- the gas-phase abstraction SiH(N(CH3)2)3 + OH → Si(N(CH3)2)3 + H2O: PBE0-D3(BJ)//ωB97X-D3(BJ) (remark: the same calculation in ωB97M-V missed its lab check on activation energies) activation enthalpy at 298 K (from separated reactants, doublet path) -24.9 kJ/mol
- amorphous Si3N4 with 4.3 NH2 and 4.3 NH per nm², reaction [C5H7O2]* + Mo(NMe2)4 → NMe2* + [C5H7O2]Mo(NMe2)3 (Mo(NMe2)4 = tetrakis(dimethylamido)molybdenum) at a full inhibitor layer of acetylacetone (enol) (bound by Hacac + NH2* → C5H7O2* + NH3; 3.4 per nm²), 1.16 nm² cell, gas at 10 Pa: transition-state theory on HSE06-D3(BJ)//r2SCAN+rVV10 (remark: not checked against measurements; from a constrained structure, not a true saddle; its edge-sharing tetrahedra may be unusually reactive; one patch of a glass that a learned potential made; the slab has a lower form; with estimated vibrations) Arrhenius activation energy of the reaction from the adsorbed state (250 °C) 5.82 eV, log10 of the rate constant of the reaction from the adsorbed state in s⁻¹ (250 °C) -43.0, log10 of the reaction probability per collision (250 °C) -57.8
- a-HfO2 with a surface OH coverage of 6.7 per nm², reaction O-[C4H12NSi]* + MoCl5 → O-MoCl4* + [C4H12NSi]Cl at a full inhibitor layer of bis(dimethylamino)dimethylsilane (bound by SiMe2(NMe2)2 + H* → SiC4H12N* + C2H7N; 1.7 per nm²), 1.19 nm² cell: r2SCAN+rVV10 (remark: not checked against measurements; one patch of a glass that a learned potential made; other bonds change too) reaction energy (from the separated reactants to the adsorbed products) -1.22 eV, reaction energy (from the separated reactants to the separated products) -0.47 eV
- otherwise H-saturated 4H-SiC(11-20), reaction Cl* + H* → HCl(g) (recombinative desorption) at two bonded surface atoms (Si-Cl and C-H), 1.07 nm² cell: r2SCAN+rVV10 zero-point correction to the reaction energy (to the separated products) -0.18 eV
- SiF2I2 adsorbed on the (110) facet of Mo3Si with Si as the terminating layer: RPBE//rev-vdW-DF2 (remark: the same calculation in rev-vdW-DF2 missed its lab check on binding energies; some starts fell apart, so it may be short-lived) harmonic free energy of adsorption at 10 Pa (200 °C) 0.80 eV, harmonic free energy of adsorption at 10 Pa (300 °C) 1.06 eV, harmonic free energy of adsorption at 10 Pa (400 °C) 1.32 eV
- amorphous InGaZnO4 (cooled at 270 K/ps), O atom (bonded to 1 In and 2 Ga; 3.91 Å from the defect) at an O vacancy holding two H (charge 0; as two H on metals; the missing O was bonded to 2 In, 1 Ga and 1 Zn; nearest metals Ga at 1.8 Å, In at 2.2 Å, In at 2.3 Å, Zn at 2.3 Å and In at 3.6 Å): HSE06 on r2SCAN geometries (remark: such values missed their lab check; a learned potential made the glass) quadrupole coupling C_Q of ¹⁷O 6.53 MHz
- non-crystalline SiO2 carrying 4.1 Si-CH3 moieties per nm², etch step (*O)2Si(CH3)2 + HF(g) + H2O(g) → (*O)2SiF(CH3) + CH4(g) + H2O(g) (HF replacing CH3, with H2O as the proton's relay), at the Si that starts bonded to O at 1.64, O at 1.65, C at 1.84 and C at 1.85 Å, whose 1.85 Å bond breaks, 1.45 nm² cell: rev-vdW-DF2//r2SCAN+rVV10 (remark: not checked against measurements; a better way to the gas may need less; may include the release of crowding strain; one patch of a glass that a learned potential made; one site of one small amorphous model) desorption energy of both gaseous products 0.45 eV
- gallium antimonide, B_Ga center: r2SCAN+rVV10 Bader charge of the B atom (defect charge 0) -0.32 e
- (Sc, Nb) co-doped monoclinic Hf0.5Zr0.5O2 (P21/c) with 12.5% Sc and 12.5% Nb on the cation sites, stress-free, one quasi-random Hf12Zr12Sc4Nb4O64 cell: HSE (remark: not checked against measurements) calculated band gap (counting any defect levels) 4.45 eV
- reaction Rh(C2H4)2(Cp)* + O* → Rh(cyclo[CCHCHCHCH])(C2H4)2* + OH* on Rh(211): rev-vdW-DF2 (remark: this method puts whole depositions too far uphill) reaction energy (each species adsorbed separately) -1.53 eV
- B_Si with an additional H near the a-SiO2/a-InGaZnO4 interface, model 2, 3.0 Å into the amorphous SiO2 from interface 1: HSE (remark: one site in one model; includes a wider rearrangement of the stack; not checked against measurements) binding energy (positive if bound) relative to a free H atom (Fermi level at mid-gap of amorphous InGaZnO4) 5.03 eV, binding energy (positive if bound) relative to a free H atom (Fermi level at the CBM of amorphous InGaZnO4) 3.71 eV
- an adlayer of atomic N on Si-terminated C49-TiSi2(021) (axes a < c < b), 1.36 nm² cell: optB88-vdW//rev-vdW-DF2 (remark: not checked against measurements; the surface itself rearranges; lies above a mixture of thinner and denser layers in rev-vdW-DF2) mean formation energy per adsorbate (7.4 per nm², against N2(g)) -1.10 eV, mean formation energy per adsorbate (11.1 per nm², against N2(g)) -1.02 eV
- Co at the (10-13)[1-210] symmetric tilt grain boundary in hcp Ru, most stable site, one solute atom per 0.67 nm²: r²SCAN shortest Co-Ru distance from the solute 2.48 Å, Bader charge of the Co solute 0.20 e, Hirshfeld magnetic moment of the Co solute 1.71 μB, Voronoi volume of the Co solute 13.6 Å³
- the gas-phase ion-pair formation e⁻ + NbO(OMe) → Nb(OMe)⁺ + O⁻ + e⁻: B2GP-PLYP-D3(BJ)//ωB97X-D3(BJ) (remark: not checked against measurements) thermochemical threshold energy at 0 K 12.34 eV
- single Fe adatom on a free-standing pristine 1T-PtSe2 monolayer: rev-vdW-DF2 on r2SCAN+rVV10 geometries (remark: not checked against measurements; may not be converged) barrier to pass through the sheet from its deepest site 0.88 eV
- amorphous Al2O3 with a surface fluorine density of 7.2 nm⁻², intact adsorbed HCOOH, coverage 0.90 per nm²: r2SCAN on r2SCAN+rVV10 geometries (remark: one small patch, and a learned potential made the glass; the surface is metastable, as it has a lower form) shift of the vacuum level by the adsorbate (relative to the adsorbate-free surface) -0.97 eV